Calculated properties

Q: What does r²SCAN give for the lutetium oxide Lu2O3 (R-3c)?
A: The ε(0) is 14.3.
Experiment gives Lu2O3 (Ia-3) a static permittivity of 12.5 (polycrystal, 298 K).

Task: estimate the GGA-PBEsol result for rock-salt RbH (Fm-3m).
Answer: ε(0) 8.4

Q: What does GGA-PBE give for ordered Rb2Se0.5S0.5 (P4/mmm)?
A: The ε(0) is 6.6.

Task: estimate the GGA-PBEsol result for ordered SrZr0.5Ti0.5O3 (P4mm).
Answer: ε(0) 60.3

Task: estimate the GGA-PBE result for cubic Rb2GeF6.
Answer: ε(0) 6.1

Task: estimate the GGA-PBE result for orthorhombic NaO4Cl (Cmcm).
Answer: ε(0) 5.8
Experiment gives NaO4Cl (Cmcm) a static permittivity of 5.4 (298 K, at 60 MHz).

Task: estimate the GGA-PBEsol result for ordered Cd0.25Mg0.25Zn0.5O (Amm2) (remark: doubtful).
Answer: ε(0) 9.7

Task: estimate the GGA-PBE result for GaAl2PAs2 (I-4m2).
Answer: ε(0) 12.4

Q: What does GGA-PBEsol give for ZnSiN2 (R3m) (remark: doubtful)?
A: The ε(0) is 10.9.

Task: estimate the GGA-PBE result for the sodium bismuth zirconium oxide NaBiZr2O6 (C2/m).
Answer: ε(0) 17.4

Q: What does GGA-PBEsol give for rock-salt GaN (remark: doubtful)?
A: The ε(0) is 57.4.
In experiments on GaN (hexagonal, P63mc), the static permittivity is 9 (298 K).

Task: estimate the LDA result for ordered Sc0.5In0.5N (C2/m).
Answer: ε(0) 40.6

Q: What does GGA-PBE give for hexagonal antiperovskite Ba3NSb (P63/mmc) (remark: doubtful)?
A: The ε(0) is 43.3.

Task: estimate the GGA-PBE result for ordered KMg0.5Zn0.5F3 (Fm-3m).
Answer: ε(0) 8.2

Task: estimate the GGA-PBE result for K4ZnAs2 (R-3m) (remark: doubtful).
Answer: ε(0) 9.0

Task: estimate the GGA-PBE result for alpha-cristobalite SiO2 (P41212).
Answer: ε(0) 4.0
In experiments on SiO2 (P41212), the static permittivity is 3.81 (cristobalite, ceramic, microwave frequency).

Q: What does GGA-PBEsol give for Ca4PSbO (I4mm) (remark: doubtful)?
A: The ε(0) is 24.0.

Task: estimate the GGA-PBEsol result for the cesium rubidium oxide CsRb5O6 (Imm2).
Answer: ε(0) 6.4

Task: estimate the LDA result for ferroelectric LiNbO3.
Answer: ε(0) 39.2
Experiment gives LiNbO3 (R3c) a static permittivity of 28 (single crystal, 298 K, component along modulating field).

Task: estimate the GGA-PBEsol result for ordered AlAs0.25Sb0.75 (P-43m) (remark: doubtful).
Answer: ε(0) 13.1

Q: What does GGA-PBEsol give for ordered ZnTe0.5S0.5 (P-4m2) (remark: doubtful)?
A: The ε(0) is 11.0.

Q: What does GGA-PBEsol give for ordered SrHf0.5Ti0.5O3 (I4/m)?
A: The ε(0) is 57.7.
Experimentally, SrHf0.5Ti0.5O3 (alloy) has a static permittivity of 62.8 (epitaxial film, grown at 750 °C).

Q: What does GGA-PBEsol give for Al3AsPSb (C2221) (remark: doubtful)?
A: The ε(0) is 12.1.

Q: What does GGA-PBEsol give for the zinc titanium tin oxide Zn2TiSnO6 (R3)?
A: The ε(0) is 27.0.